First-principles data

Si-Si bond cleavage in SiH(SiH3)2-SiH3 (a cluster model of silicon) by HF in aqueous solution, associative pathway, 4 additional explicit waters, etchant concentration 1 mol/L by LC-ωPBE-D3(BJ)/SMD//B3LYP-D4 (remark: this method missed its lab check) => Gibbs energy change ΔG for forming the prereaction complex from the separated reactants at 25 °C 29.6 kJ/mol, Gibbs activation energy ΔG‡ of TS1 measured from the separate reactants (2 H transfers with formation of the Si-F bond, 25 °C) 89.7 kJ/mol, ΔG(separated reactants → intermediate adduct) at 25 °C 87.6 kJ/mol, ΔG‡ measured from the separated reactants at 25 °C (TS2: Si–Si scission and H transfer) 134.5 kJ/mol, Gibbs energy ΔG of the post-reactive complex relative to the reactants at infinite separation (25 °C) -22.4 kJ/mol
Si2 Ti1 (space group Fddd), Cd dissolved, rich limits from the elemental reference phases or the onset of spontaneous vacancy formation, neglecting secondary compound phases by DFT-r2SCAN (remark: not checked against measurements) => equilibrium activation energy for diffusion by the interstitial mechanism, relative to its most stable site (Ti-rich limit) 3.79 eV, equilibrium activation energy for diffusion by the interstitial mechanism, relative to its most stable site (Si-rich limit) 2.99 eV
a-GaZnO (Ga:Zn = 1:1), Ga atom (bonded to 4 O; 3.57 Å from the defect) at an O vacancy holding two H (charge +2; as one H on metal and a hydroxyl; the missing O was bonded to 2 Ga and 1 Zn; nearest metals Zn at 1.7 Å, Ga at 1.8 Å, Ga at 3.0 Å, Ga at 3.1 Å and Ga at 3.6 Å) by LAK on r2SCAN geometries (remark: such values missed their lab check; a learned potential made the glass; includes a lasting rearrangement of the glass) => ⁷¹Ga quadrupole coupling constant (C_Q) -18.5 MHz
a-InGaO (In:Ga = 1:2), Ga atom (bonded to 5 O; 2.52 Å from the defect) at an O vacancy (charge +2; the missing O was bonded to 3 In and 1 Ga; nearest metals In at 2.3 Å, In at 2.3 Å, Ga at 2.5 Å, In at 2.9 Å and Ga at 3.6 Å) by DFT-r2SCAN (remark: not checked against measurements; a learned potential made the glass; includes a lasting rearrangement of the glass; without the cell's charged background, about 0.2 eV higher per unit of positive charge; with the core hole its sign may differ) => initial-state ΔBE(Ga 1s) vs. the Ga mean in the defect-free film -0.09 eV, initial-state chemical shift of the Ga 1s XPS binding energy from the same atom's defect-free value 0.12 eV
MgO (space group Fm-3m), Re on Mg's site, in its lowest form at each charge by DFT-r2SCAN (remark: not checked against measurements) => E(+2/+1) - E_VBM 2.93 eV, pressure coefficient of ε(+2/+1) − EV -15 meV/GPa, pressure coefficient of the (+2/+1) transition level relative to the conduction band, as depth below the CBM 77 meV/GPa
near-interface Ge dangling bond (back bonds: 2 Ge, 1 O) in GeO2 on Ge(001), 0.9 Å into the Ge from interface 1, total charge 0, reaction: among the atoms of Ge-Cl + H2O, a step that breaks Ge-Cl and O-H and forms Ge-O, Ge-Cl, Ge-O and O-H by r2SCAN+rVV10 (remark: one path at one site in one model; a more direct path may be much lower; may include a change elsewhere in the stack; more than one step, with one saddle converged; not checked against measurements) => transition state (TS) energy with the non-interacting neutral passivated defect and H2O gas molecule as the reference 0.09 eV
F-43m InSb containing 2.3×10²⁰ cm⁻³ of Se_Sb defects (1.56% of Sb sites), ordered neutral dopants, r2SCAN+rVV10 lattice parameters of the pristine host, spin-orbit coupling neglected by DFT-r2SCAN (remark: not checked against measurements) => computed undoped host band gap 0.106 eV
a-SiO2 surface at a coverage of 4.1 OH/nm², band of the wag of CH2 bonded to two C (one mode per cell) at the reacting site after the step O-H* + O-Si(nPr)Cl2* → (O)2Si(nPr)Cl* + HCl (earlier: Si(nPr)Cl3 binds at O-H and loses Cl as HCl), simulation cell of 1.5 nm² by r2SCAN+rVV10 (remark: not checked against measurements; one small patch, and a learned potential made the glass; the product may have lower forms) => IR band intensity per simulation cell (electric field along the surface normal) 1.4 km/mol
polar Pca2₁ phase of HfO2 with 6.25 cat.% Sr and compensating vacancies on 3.12% of O sites, epitaxial constraint: polar phase (111), biaxial strain 0%, orientation of lowest energy for this phase, 1 SQS, Hf30Sr2O62 by DFT-PBEsol (remark: not checked against measurements) => smallest pseudocubic lattice constant 5.023 Å, second-longest pseudocubic lattice parameter 5.094 Å, largest of the three pseudocubic cell lengths 5.252 Å
Hf (space group P6_3/mmc), Cl_i migration, Cl in 6-fold Hf coordination at the rate-determining saddle point for three-dimensional diffusion by DFT-r2SCAN => partial charge on chlorine from Bader analysis -1.19 e, Cl Bader volume 17.8 Å³
non-crystalline In–Ga–Zn oxide with [In]:[Ga]:[Zn] = 2:3:1, Ga atom (bonded to 5 O; 3.10 Å from the defect) at an O vacancy holding one H (charge +1; as H on metal; the missing O was bonded to 2 In and 2 Ga; nearest metals In at 2.1 Å, Ga at 2.2 Å, Ga at 2.4 Å, In at 2.5 Å and Zn at 2.9 Å) by LAK on r2SCAN geometries (remark: such values missed their lab check; a learned potential made the glass; the sign means little, as η is near 1) => ⁷¹Ga quadrupole coupling constant (C_Q) 13.4 MHz
CH3NH2(ads) → CH3(ads) + NH2(ads) on Pt(111) by rev-vdW-DF2 (remark: this method missed its lab check) => reaction barrier measured from the adsorbed reactant 2.28 eV, energy of the activated complex relative to the reactant in the gas phase 0.84 eV
NbN (space group P-6m2), Ga on N's site, rich limits set by the pure elements or spontaneous vacancies, ignoring other compounds by DFT-r2SCAN (remark: not checked against measurements) => solution energy of Ga under Nb-rich conditions, relative to bulk Ga 5.28 eV, solution energy of Ga under N-rich conditions, relative to bulk Ga 7.93 eV
formerly bare ZrN(100) after exchanging 1.2 N per nm² for O at 2 O per N, reaction N(surface) + O2(g) → 2 O(surface) + 1/2 N2(g), cell area 0.84 nm² by RPBE//r2SCAN+rVV10 (remark: not checked against measurements) => average reaction energy from zero to this coverage -5.19 eV
a-InZnO (In:Zn = 1:2), O atom (bonded to 2 In and 2 Zn; to 2 In and 3 Zn without the defect; 3.41 Å from the defect) at an O vacancy holding two H (charge 0; as two H on metals; the missing O was bonded to 2 In and 2 Zn; nearest metals In at 2.1 Å, Zn at 2.2 Å, Zn at 2.4 Å, In at 2.8 Å and Zn at 3.0 Å) by HSE06 on r2SCAN geometries (remark: such values missed their lab check; a learned potential made the glass; includes a lasting rearrangement of the glass) => ¹⁷O quadrupolar coupling constant C_Q 1.79 MHz
MoCl5 adsorbed on Si-terminated tetragonal MoSi2(112) precovered with 6.5 Cl per nm², 1.24 nm² cell by optB88-vdW//rev-vdW-DF2 (remark: the same calculation in rev-vdW-DF2 missed its lab check on clean surfaces; the surface itself rearranges; the layer rearranges into a higher form than its reference, and a lower one may exist; an adsorbed state may be short-lived; may include a further rebuilding of the surface; it binds differently on the clean surface) => ΔE_ads relative to the clean surface (positive = weaker adsorption) 2.09 eV